Computed values

| Crystal | Case | Theory | Remark | Result |
|---|---|---|---|---|
| wurtzite Al0.67Sc0.33N doped with 2.08% Y on the cation sites | stress-free, one quasi-random Al31Sc16YN48 cell | r2SCAN+rVV10 | - | mean Born effective charge of Al, ⊥ c 2.64 e; mean Z*_33 of Al (3 ∥ c) 2.76 e; mean Born effective charge of Sc, ⊥ c 3.00 e; mean Z*_33 of Sc (3 ∥ c) 3.26 e; mean Born effective charge of Y, ⊥ c 3.17 e; mean Z*_33 of Y (3 ∥ c) 3.13 e |
| t-Hf0.5Zr0.5O2:Al (P42/nmc) with 6.25% Al on the cation sublattice and 1.56% charge-compensating V_O on the O sublattice | clamped to the polar phase's (111) plane at 0% biaxial strain, in its own lowest orientation, one quasi-random Hf15Zr15Al2O63 cell | r2SCAN+rVV10 | the tetragonal cell is distorted, and is tetragonal only on average | mean BEC of Al 3.22 e; mean BEC of Hf 5.17 e; mean BEC of Zr 5.32 e; mean BEC of O -2.60 e |
| polar orthorhombic (Pca21) Hf0.5Zr0.5O2 with Al on 6.25% of the cation sites, Y on 6.25% of the cation sites and compensating vacancies on 3.12% of the O sites | stress-free, one quasi-random Hf14Zr14Al2Y2O62 cell | r2SCAN+rVV10 | - | mean BEC of Al 3.38 e; mean BEC of Hf 5.16 e; mean BEC of Zr 5.26 e; mean BEC of Y 4.00 e; mean BEC of O -2.59 e |
| wurtzite AlN with Ca on 33.3% of the cation sites and V on 16.7% of the cation sites | stress-free, one quasi-random Al24Ca16V8N48 cell | r2SCAN+rVV10 | - | mean Born effective charge of Al, ⊥ c 2.73 e; mean Z*_33 of Al (3 ∥ c) 2.71 e; mean Born effective charge of V, ⊥ c 3.37 e; mean Z*_33 of V (3 ∥ c) 3.17 e; mean Born effective charge of Ca, ⊥ c 2.25 e; mean Z*_33 of Ca (3 ∥ c) 2.30 e |
| AlN (wurtzite), Sr content 4.17% and Si content 4.17% of cation sites | stress-free, one quasi-random Al44Sr2Si2N48 cell | r2SCAN+rVV10 | - | mean Born effective charge of Al, ⊥ c 2.55 e; mean Z*_33 of Al (3 ∥ c) 2.70 e; mean Born effective charge of Sr, ⊥ c 2.32 e; mean Z*_33 of Sr (3 ∥ c) 2.32 e; mean Born effective charge of Si, ⊥ c 3.08 e; mean Z*_33 of Si (3 ∥ c) 3.22 e |
| wurtzite AlN doped with 16.7% Sc on the cation sites | (0001) film at +3% biaxial strain, one quasi-random Al40Sc8N48 cell | r2SCAN+rVV10 | - | mean Born effective charge of Al, ⊥ c 2.59 e; mean Z*_33 of Al (3 ∥ c) 2.79 e; mean Born effective charge of Sc, ⊥ c 2.93 e; mean Z*_33 of Sc (3 ∥ c) 3.35 e; mean Born effective charge of N, ⊥ c -2.65 e; mean Z*_33 of N (3 ∥ c) -2.88 e |
| AlN (wurtzite), Ca content 16.7% and Ti content 16.7% of cation sites | (0001) film at +1% biaxial strain, one quasi-random Al32Ca8Ti8N48 cell | r2SCAN+rVV10 | - | mean Born effective charge of Al, ⊥ c 2.67 e; mean Z*_33 of Al (3 ∥ c) 2.79 e; mean Born effective charge of Ca, ⊥ c 2.19 e; mean Z*_33 of Ca (3 ∥ c) 2.29 e; mean Born effective charge of Ti, ⊥ c 3.38 e; mean Z*_33 of Ti (3 ∥ c) 3.61 e |
| hexagonal wurtzite AlN with a cation-site Be fraction of 8.33% and an anion-site O fraction of 8.33% | stress-free, one quasi-random Al44Be4N44O4 cell | r2SCAN+rVV10 | - | mean Born effective charge of Al, ⊥ c 2.53 e; mean Z*_33 of Al (3 ∥ c) 2.68 e; mean Born effective charge of Be, ⊥ c 1.74 e; mean Z*_33 of Be (3 ∥ c) 1.91 e; mean Born effective charge of N, ⊥ c -2.49 e; mean Z*_33 of N (3 ∥ c) -2.64 e |
| wurtzite AlN doped with 16.7% Sb on the cation sites | stress-free, one quasi-random Al40Sb8N48 cell | r2SCAN+rVV10 | - | mean Born effective charge of Al, ⊥ c 2.72 e; mean Z*_33 of Al (3 ∥ c) 2.82 e; mean Born effective charge of Sb, ⊥ c 3.09 e; mean Z*_33 of Sb (3 ∥ c) 3.49 e; mean Born effective charge of N, ⊥ c -2.78 e; mean Z*_33 of N (3 ∥ c) -2.93 e |
| monoclinic (P21/c) Hf0.5Zr0.5O2 where Al and Y occupy 3.12% and 3.12% of the cation sites and compensating vacancies occupy 1.56% of the O sites | stress-free, one quasi-random Hf15Zr15AlYO63 cell | r2SCAN+rVV10 | - | mean BEC of Al 3.35 e; mean BEC of Hf 5.14 e; mean BEC of Zr 5.22 e; mean BEC of Y 3.95 e; mean BEC of O -2.58 e |
| polar Pca2₁ HfO2 with cation-site fractions of 3.12% Al and 3.12% V | stress-free, one quasi-random Hf30AlVO64 cell | r2SCAN+rVV10 | - | mean BEC of Al 3.51 e; mean BEC of Hf 5.21 e; mean BEC of V 5.66 e; mean BEC of O -2.59 e |
| AlN (wurtzite), Ca content 16.7% and Hf content 16.7% of cation sites | (0001) film at +3% biaxial strain, one quasi-random Al32Ca8Hf8N48 cell | r2SCAN+rVV10 | - | mean Born effective charge of Al, ⊥ c 2.65 e; mean Z*_33 of Al (3 ∥ c) 2.79 e; mean Born effective charge of Ca, ⊥ c 2.12 e; mean Z*_33 of Ca (3 ∥ c) 2.26 e; mean Born effective charge of Hf, ⊥ c 3.49 e; mean Z*_33 of Hf (3 ∥ c) 4.05 e |
| polar orthorhombic HfO2 whose cation sites are 12.5% Al and 6.25% Ge, with 3.12% of the O sites vacant to compensate | stress-free, one quasi-random Hf26Al4Ge2O62 cell | r2SCAN+rVV10 | the polar phase is strongly distorted | mean BEC of Al 3.40 e; mean BEC of Hf 5.09 e; mean BEC of Ge 3.92 e; mean BEC of O -2.48 e |
| wurtzite AlN doped with Zr (6.25% of cation sites), charge-compensated by cation vacancies (2.08% of cation sites) | (0001) film at -3% biaxial strain, one quasi-random Al44Zr3N48 cell | r2SCAN+rVV10 | - | mean Born effective charge of Al, ⊥ c 2.56 e; mean Z*_33 of Al (3 ∥ c) 2.70 e; mean Born effective charge of Zr, ⊥ c 3.77 e; mean Z*_33 of Zr (3 ∥ c) 4.16 e; mean Born effective charge of N, ⊥ c -2.58 e; mean Z*_33 of N (3 ∥ c) -2.73 e |
| AlN (wurtzite), Mg content 12.5% and Si content 12.5% of cation sites | stress-free, one quasi-random Al36Mg6Si6N48 cell | r2SCAN+rVV10 | - | mean Born effective charge of Al, ⊥ c 2.55 e; mean Z*_33 of Al (3 ∥ c) 2.70 e; mean Born effective charge of Si, ⊥ c 3.10 e; mean Z*_33 of Si (3 ∥ c) 3.18 e; mean Born effective charge of Mg, ⊥ c 1.81 e; mean Z*_33 of Mg (3 ∥ c) 1.97 e |
| polar orthorhombic (Pca21) ZrO2 with Al on 3.12% of the cation sites and F on 1.56% of the anion sites | stress-free, one quasi-random Zr31AlO63F cell | r2SCAN+rVV10 | - | mean BEC of Al 3.43 e; mean BEC of Zr 5.35 e; mean BEC of O -2.66 e; mean BEC of F -1.48 e |